Q: What does HISS give for an O vacancy with added H near the interface of Si4O5N2 on Si(001) (4.7 Å into the amorphous Si4O5N2 from interface 1) (remark: one site in one model; one charge is only metastable; the passivant doesn't stay bonded at the defect; the defect moves or rebonds away from this site; its rebonding leaves an atom further out short of a bond; its depth differs with its charge; the same calculation in HSE06 missed its lab check)?
A: The E<sub>t</sub> − E<sub>v</sub> (+3/+2), Si is -0.58 eV, the E<sub>t</sub> − E<sub>v</sub> (+3/+1), Si is -0.95 eV and the E<sub>t</sub> − E<sub>v</sub> (+2/+1), Si is -1.33 eV.

Q: What does HISS give for Cu_Si + H near the SiO<sub>2</sub>/Si(001) interface (3.6 Å into the Si from interface 1) (remark: one site in one model; not checked against measurements)?
A: The E<sub>t</sub> − E<sub>v</sub> (0/-1), Si is 0.78 eV and the E<sub>t</sub> − E<sub>v</sub> (-1/-2), Si is 1.40 eV.

Q: What does DFT-r2SCAN give for nitrogen vacancy near the Si<sub>3</sub>N<sub>4</sub>/Si(111) interface (2.4 Å into the amorphous Si3N4 from interface 1, at a site bonded to 3 Si) (remark: one site in one model; one charge is only metastable; the defect moves or rebonds away from this site; the same calculation in HSE06 missed its lab check)?
A: The E<sub>t</sub> − E<sub>v</sub> (+1/-1), Si is 0.85 eV and the E<sub>t</sub> − E<sub>v</sub> (0/-1), Si is -0.43 eV.